Simulation summary

r2SCAN meta-GGA gives KAcSnO4 in I4mm an energy above the hull (EAH) of 1 meV atom⁻¹, a cohesive energy per atom of 5.22 eV atom⁻¹, a calculated density of 6.92 g/cm^3 and a spin-orbit-corrected formation energy per atom of -2.500 eV atom⁻¹. r2SCAN+rVV10 predicts that Tl3GdP2S8 in P21 has a TCW of 0.30 K. r2SCAN meta-GGA gives Sc4Hf2C3S3 in C2/c an occupied S 3p band center relative to the Fermi level of -4.75 eV. r2SCAN+rVV10 predicts that La2Y3ScTe6 in C2/m has an unscreened plasma frequency of 4.09 eV, a Fermi-surface rms average of vF of 5.38 ×10⁵ m/s, an interconnect figure of merit ρλ of 16.9 ×10⁻¹⁶ Ω m², a smallest intraband plasma frequency of 3.83 eV, a maximum plasma frequency of 4.24 eV and a ρλ product along the best axis of 16.1 ×10⁻¹⁶ Ω m². r2SCAN+U predicts that Ba4Bi3FeO12 in Im-3m has a μ_Fe of 3.91 μB. r2SCAN+rVV10 predicts that CaPaCl6 in C2/m has an electron effective mass parallel to the layers of 4.5 m₀, a me* (DOS) of 6.4 m₀, a Nc at 300 K of 4e+20 cm⁻³, a spacing of the two lowest conduction bands in the spin channel of the CBM of 0.03 eV, an absolute energy difference between the majority- and minority-spin conduction band edges of 0.45 eV and a valence band DOS mass of 21 m₀. r2SCAN+rVV10 gives RbGaSbH in P3m1 a hole effective mass mh* in the (001) plane of 0.27 m₀ and a hole effective mass along the c axis of 12 m₀. r2SCAN+rVV10 predicts that C9H8OS in P212121 has a ⟨V_Bader⟩(C) of 12.1 Å³, a ⟨V_Bader⟩(H) of 6.3 Å³, a ⟨V_Bader⟩(O) of 18.8 Å³ and a ⟨V_Bader⟩(S) of 17.2 Å³. r2SCAN+rVV10 predicts that PuOI in P4/nmm has a magnitude of the I quadrupole coupling constant of 70.4 MHz and a maximum iodine nuclear quadrupole resonance (NQR) frequency of 20.4 MHz. r2SCAN meta-GGA predicts that YPd2In in Fm-3m has a real part ε1 of the complex permittivity for 633 nm light of -6.6 and an imaginary permittivity ε″ at 633 nm of 4.6. r2SCAN with spin–orbit coupling predicts that MoO(P2O7) in C2/m has a valence-band spin-splitting energy of 0.00 meV, a valence-band linear Rashba/Dresselhaus spin-splitting coefficient of 0.00 eV Å, a spin-orbit-induced spin splitting in the conduction band of 0.00 meV and a conduction band spin splitting parameter αc of 0.00 eV Å. r2SCAN meta-GGA gives Mg4PtCu in I422 (remark: metallic, and in good metals electrons carry most of the heat) a Wiedemann–Franz electronic thermal conductivity at 300 K of 95 W/mK, a K/G of 2.36, a longitudinal elastic wave velocity (vl) of 4.59 km s⁻¹, a shear-wave speed cs of 2.39 km s⁻¹, a mean acoustic wave velocity of 2.67 km s⁻¹, a TD of 302 K and a minimum lattice thermal conductivity of 0.75 W/mK. HSE06 hybrid DFT gives YPdAs in P63/mmc a calculated E_gap of 0.0 eV. r2SCAN+rVV10 gives BaGa2Te2S2 in Cccm a heat of formation of -1.1 eV atom⁻¹. r2SCAN meta-GGA predicts that SrPd2Sb in R-3m has a ⟨V_Bader⟩(Sr) of 20.1 Å³, a ⟨V_Bader⟩(Pd) of 23.4 Å³ and a ⟨V_Bader⟩(Sb) of 28.7 Å³. r2SCAN+rVV10 gives ordered AgGe0.5Si0.5Te2 in Fmm2 a mh* (∥ a) of 0.18 m₀, a hole effective mass along the c axis of 0.66 m₀ and a hole effective mass along the b axis of 2.4 m₀. r2SCAN shifted to the HSE06 gap predicts that Nd4Si3S12 in R3c has a long-wavelength refractive index of 2.47, an optical dielectric constant of 6.10, a n(589 nm) of 2.60, a Δn (long-wavelength limit) of 0.010, a birefringence value (Δn) at λ = 589 nm of 0.009 and an Abbe number of 15. r2SCAN meta-GGA gives In4Sn5 in C2/m a DOS at EF of 0.41 per eV per atom. r2SCAN meta-GGA gives Mg5Bi in R32 an electron occupation of the 6s subshell per bismuth atom of 2.0, an occupied Bi 6s band center relative to the Fermi level of -11.50 eV, an electron occupation of the 6p subshell per bismuth atom of 4.5 and an occupied Bi 6p band center relative to the Fermi level of -3.46 eV. r2SCAN meta-GGA gives ScPtGe in P-62m an avg. Im ε_inter for λ from 800 to 2500 nm of 16. r2SCAN+U+rVV10 gives MnF5 in Pnma a magnetic moment of 0.3 μB per atom. r2SCAN meta-GGA predicts that Y2ZrN3 in I4/mmm has a real part ε1 of the complex permittivity for 633 nm light of 0.29 and an imaginary permittivity ε″ at 633 nm of 0.68. r2SCAN meta-GGA predicts that Na3Li2NpO6 in C2/m has an effective hole mass 12° away from the [10−1] direction of 2.2 m₀, a hole effective mass along the b axis of 6.4 m₀ and an effective hole mass 9° away from the [101] direction of 6.8 m₀. r2SCAN meta-GGA predicts that Ti4Cu2Ga5 in P2/m has a mean atomic volume of 15 Å3/atom. r2SCAN meta-GGA predicts that IrZn in P-6m2 has an imaginary part of the dielectric constant due to interband transitions at 3 eV of 12 and an imaginary part of the dielectric constant due to interband transitions at 5 eV of 5.7. r2SCAN meta-GGA gives Pd5Pt5Zn2 in C2/m a Pd–Pt nearest-neighbor distance of 2.71 angstrom, a Pd–Zn nearest-neighbor distance of 2.72 angstrom, a nearest-neighbour spacing d(Pt–Pt) of 2.72 angstrom and a Pt–Zn nearest-neighbor distance of 2.72 angstrom. r2SCAN meta-GGA predicts that SrTi2F11 in P-1 has a second-order elastic constant C24 of -13.6 GPa, a second-order elastic constant C25 of 5.7 GPa, a second-order elastic constant C26 of -4.4 GPa, a second-order elastic constant C34 of -7.8 GPa, a second-order elastic constant C35 of 2.6 GPa and a second-order elastic constant C36 of 4.5 GPa. r2SCAN meta-GGA gives Ti2MoNi in P4/mmm an electric field gradient Vzz at Ti of 1.87 ×10²¹ V/m², an electric field gradient asymmetry η at the titanium nucleus of 0.00, a magnitude of the Ti quadrupole coupling constant of 11.2 MHz, a maximum titanium nuclear quadrupole resonance (NQR) frequency of 2.39 MHz, an electric field gradient Vzz at Mo of 6.04 ×10²¹ V/m² and an electric field gradient asymmetry η at the molybdenum nucleus of 0.00. r2SCAN+rVV10 gives C10H13ClN2O4S in C2/m an O–S nearest-neighbor distance of 1.45 angstrom and a C–Cl nearest-neighbor distance of 1.73 angstrom. r2SCAN meta-GGA gives CuIn4 in I4/mmm a Cu–In nearest-neighbor distance of 2.72 angstrom. r2SCAN meta-GGA predicts that CaSO4 in P6222 has a me* (DOS) of 0.65 m₀, a Nc at 300 K of 1.3e+19 cm⁻³, an energy separation to the next conduction band of 1.34 eV, a mh* of 4.7 m₀, a valence band DOS mass of 4.2 m₀ and a NV (300 K) of 2.1e+20 cm⁻³. r2SCAN meta-GGA gives NaSrLaH6 in P3 a me* in the ab plane of 1.3 m₀ and an electron mass parallel to the c-axis of 0.76 m₀.